{"compound": "NH3* → NH2* + H* on EtCp-precovered Ru(10-15) (1.8 EtCp/nm²)", "system": "surface cell area 1.69 nm²", "method": "harmonic transition-state theory on RPBE//rev-vdW-DF2", "log10 of the forward rate constant in s⁻¹ at 200 °C": 4.5, "log10 of the forward rate constant in s⁻¹ at 300 °C": 6.0, "log10 of the forward rate constant in s⁻¹ at 400 °C": 7.0, "log₁₀(k_−1/s⁻¹), reverse step, per site with θ = 1 for each reacting adsorbate, T = 300 °C": -1.6}
{"compound": "B at the Cu(111)/α-quartz SiO2(0001) coincidence interface with O-terminated SiO2", "system": "area per solute 0.66 nm², supercell with 4:1 surface cells, rotation angle 0°, in-plane strains in SiO2 of 2.8% and 2.8%", "method": "r2SCAN", "remark": "not checked against measurements; an idealized interface, with no sites tried inside the SiO2; the fracture surfaces are metastable; the conductor would break within itself first; the bare oxygen-rich face may have a lower form", "interstitial-solute segregation energy to the Cu fracture surface from bulk copper (negative for favorable segregation) [eV]": -1.25}
{"compound": "aqueous [Pt(C2H3O2)(OH)(H2O)2]", "system": "square planar, singlet, ligand bound by 1 carboxyl O; ligand, in any protonation state: acetate", "method": "B3LYP-D4/C-PCM with no outer waters", "Pt-O(carboxy) bond length [Å]": 2.062, "bond distance between platinum and the hydroxyl oxygen [Å]": 1.995, "shortest Pt–OH2 bond length [Å]": 2.041, "maximum Pt–O(water) bond length [Å]": 2.064}
{"compound": "4H-silicon carbide", "system": "calcium on the silicon site, 4H polytype, charge 0, spin 1, on the quasi-cubic site of Si, about Cs symmetry, nucleus: C with 4 Si at 1.87 to 1.90 Å, 2.78 Å from the atom with the most spin, mean of 2 alike", "method": "HSE06", "carbon-13 contact hyperfine coupling [MHz]": 9.21, "anisotropic ¹³C HFC A_aniso (A∥ = A_iso + 2A_aniso) [MHz]": 2.88, "site spin magnetisation (Voronoi-cell integration) [electrons]": 0.051, "s contribution to the site's PAW-sphere spin magnetisation [electrons]": 0.004, "p contribution to the site's PAW-sphere spin magnetisation [electrons]": 0.029}